| crystal | symmetry | system | theory | lowest ω_opt(Γ) (< 0 if imaginary) [1/cm] |
|---|---|---|---|---|
| C12H24MnN6O2S4 | P2_1/c | pressure: 2 GPa | r2SCAN+D3(BJ) | 36.12 |